α-cristobalite SiO2(101) with 4.9 single silanols per nm², reaction O-VO(OiPr)2* → O-VHO(OiPr)* + Me2C=O (β-hydride elimination; following O-H* + VO(OiPr)3 → O-VO(OiPr)2* + iPrOH; the grafted V is bonded to one O of the surface), 1.63 nm² cell / RPBE//r2SCAN+rVV10 (remark: not checked against measurements) / activation barrier: 2.21 eV / reverse barrier (from the adsorbed products): 0.34 eV / overall barrier (largest rise from any state to a later one, desorption included): 2.21 eV